Task: estimate the MACE-MPA-0+D3(BJ) (machine-learned potential) result for Sr2TeBr2 (R-3m, #166) (uniaxial strain ∥ [0001]: +2.25%).
Answer: mean atomic volume 37 Å³ per atom

Task: estimate the SevenNet-0 (machine-learned potential) result for IrPS (P213, #198) (uniaxial strain ∥ [001]: +3.6%).
Answer: strain energy per atom 9.085 meV per atom and σ (uniaxial, tension positive) 5.338 GPa

Q: What does DFT (LDA) give for CdHg3S2Te2 (R3m, #160)?
A: The heat of formation is -0.2 eV per atom.

Task: estimate the DFT-r2SCAN result for zinc molybdenum oxide (ZnMoO4) (I41/a, #88).
Answer: heat of formation -1.9 eV per atom
In the lab, ZnMoO4 (P-1) shows a formation enthalpy of -1139.7 kJ/mol.

Task: estimate the vdW-DF2 result for barium cadmium telluride (Ba4CdTe5) (I4/mmm, #139).
Answer: mean atomic volume 45 Å³ per atom

Q: What does DFT-r2SCAN give for V2MoRu (P4/mmm) (on the lattice of Nb2MoRu)?
A: The mean nearest-neighbour distance is 2.761 Å and the average of the 8 shortest interatomic distances from the V site is 2.761 Å.

Q: What does DFT-HSE06 give for CdIn2GeAs4 (I-42m, #121)?
A: The calculated minimum direct band gap is 0.430 eV.

Task: estimate the r2SCAN+SOC result for NaKAuAs (Ama2).
Answer: calculated energy band gap 0.9 eV

Q: What does DFT-PBEsol give for scandium indium yttrium nitride (Sc2InYN4) (C2/m, #12)?
A: The calculated minimum direct band gap is 1.238 eV.

Task: estimate the DFT (LDA) result for cesium indium iodide (CsInI2) (R-3m, #166) (remark: without LO-TO splitting).
Answer: top zone-centre optical mode 78 cm-1

Task: estimate the vdW-DF3-opt2 result for NaGeSb (P3m1, #156).
Answer: mean atomic volume 28 Å³ per atom

Q: What does r2SCAN+D4 give for BiSbSTeSe (Cm) (-1% biaxial strain in the (100) plane)?
A: The calculated energy band gap is 0.5 eV.

Task: estimate the HSE06+D3(BJ) result for tungsten hafnium sulfide (WHf3S8) (P-6m2, #187).
Answer: elastic stiffness c33 62.86 GPa, elastic stiffness c44 10.89 GPa and isotropic Poisson ratio (VRH) 0.277

Task: estimate the DFT (LDA) result for Cd3HgS2Te2 (R3m, #160).
Answer: mean atomic volume 29 Å³ per atom

Task: estimate the DFT-r2SCAN result for indium aluminum oxide (InAlO3) (R3m, #160).
Answer: wavenumber of the lowest-lying optical phonon at the Brillouin zone centre (negative if imaginary) 188.7 cm-1, average lattice thermal conductivity at 300 K 30.16 W/m-K, phonon thermal conductivity κ_ph in the plane normal to c at 300 K 32.11 W/m-K, lattice thermal conductivity in the c direction at 300 K 26.26 W/m-K and isotopically pure lattice thermal conductivity κ_pure at 300 K, averaged over x, y and z 30.22 W/m-K

Q: What does DFT-PBEsol give for ordered MgSe0.5Te0.5 (P4/mmm, #123)?
A: The modulus of rigidity (Hill average) is 37.43 GPa, the polycrystalline Young's modulus (Hill) is 91.88 GPa, the energy per atom referenced to the R3m structure is 4.07 meV per atom, the isotropic Poisson ratio (VRH) is 0.228 and the longitudinal sound velocity v_l (polycrystalline) is 4.814 km/s.